Calculated properties

Crystal; Theory; Remark; Result
TiN(100) grown on LuN(100); r2SCAN+rVV10; -; "shortest distance across 2.43 Å; interface dipole 0.0641 eV"
ZrGe2(001) grown on AgAlTe2(101); r2SCAN+rVV10; -; "shortest distance across 2.51 Å; interface dipole -0.0613 eV"
Ta2Se3(10-1) grown on Mo(100); r2SCAN+rVV10; -; "work of separation 2.03 J/m²; shortest distance across 2.48 Å; contact potential 0.619 eV"
TiAl(101) grown on Bi2MgO6(100), fit 2; r2SCAN+rVV10; -; "shortest distance across 1.86 Å; interface dipole -2.74 eV"
CsCl(110)/monoclinic Ga2O3(100) heterojunction; r2SCAN+rVV10 with HSE06 band edges; -; "valence offset (film less substrate) 0.359 eV; conduction offset (film less substrate) 2.78 eV"
AlB2-type YSi2(11-20) grown on AlB2(0001), fit 2; r2SCAN+rVV10; -; "work of separation 1.98 J/m²; shortest distance across 2.11 Å; contact potential -2.24 eV"
PrMg(110)/BiFeO3(11-20) contact; r2SCAN+rVV10 with HSE06 band edges; "this method failed a lab check: a barrier's change between two metals on one substrate; 4f levels left out"; "electron barrier 1.06 eV; hole barrier 2.32 eV"
NbPd3(112)/LaFeO3(110) contact; r2SCAN+rVV10 with HSE06 band edges; this method failed a lab check: a barrier's change between two metals on one substrate; "electron barrier 1.44 eV; hole barrier 2.22 eV"
Al0.75Ga0.25As0.625P0.375/Ga0.8125Al0.1875As (substrate: GaAs0.625P0.375(001)); HSE06 + spin-orbit coupling; -; "electron barrier from the first layer into the second 0.165 eV; hole barrier from the first layer into the second -0.553 eV; calculated first layer's gap 2.00 eV; calculated second layer's gap 1.61 eV"
CsPbF3(100)/BaO2(001) heterojunction; r2SCAN+rVV10 with HSE06 band edges; -; "valence offset (film less substrate) 0.607 eV; conduction offset (film less substrate) -0.489 eV"
SiO2(110) [I-42d] grown on hexagonal BN(0001), fit 2; r2SCAN+rVV10; -; "work of separation 0.554 J/m²; shortest distance across 1.54 Å; interface dipole 1.69 eV"
Bi4O7(010) grown on Ge(111); r2SCAN+rVV10; -; "work of separation 1.43 J/m²; shortest distance across 1.77 Å; interface dipole -0.734 eV"